Simulation summary

| compound | space group | method | remark | result |
|---|---|---|---|---|
| triclinic In$_2$K$_2$I$_5$Br | P1 | LDA | doubtful | hole effective mass (harmonic mean over directions) 0.825 m_e |
| rhombohedral cadmium mercury zinc selenide (Cd$_2$HgZn$_2$Se$_5$) | R3m | r²SCAN+D4 | - | hole effective mass (harmonic mean over directions) 0.211 m_e |
| ZrTiO4 | P2/c | GGA-PBEsol | - | hole effective mass (harmonic mean over directions) 1.494 m_e |
| PbGe2Si5 | Fmm2 | TASK | - | hole effective mass (harmonic mean over directions) 0.152 m_e; median photon energy of the optical transitions 4.125 eV |
| monoclinic AuAgBa$_4$O$_4$F$_2$ | C2/m | AM05 | doubtful | hole effective mass (harmonic mean over directions) 6.183 m_e |
| 2H-MoSSe | P63mc | SCAN | - | hole effective mass (harmonic mean over directions) 0.808 m_e |
| Al2S2Se | I41md | mBEEF | - | hole effective mass (harmonic mean over directions) 2.166 m_e |
| tetragonal Zn$_3$Se$_2$Te | I$\bar{4}$m2 | N12 | - | hole effective mass (harmonic mean over directions) 0.215 m_e |
| monoclinic indium gallium telluride (InGa$_2$Te$_3$) | Cm | rVV10 | doubtful: the gap is so narrow that the bands may be inverted | hole effective mass (harmonic mean over directions) 0.133 m_e |
| monoclinic rubidium gold copper telluride (Rb$_2$AuCuTe$_2$) | C2/m | MGGAC | - | hole effective mass (harmonic mean over directions) 0.503 m_e |
| cubic francium nickel chloride (Fr$_2$NiCl$_6$) | Fm$\bar{3}$m | EV93 | doubtful | hole effective mass (harmonic mean over directions) 3.932 m_e |
| Cd3ZnS4 | Cm | r²SCAN | - | hole effective mass (harmonic mean over directions) 0.391 m_e |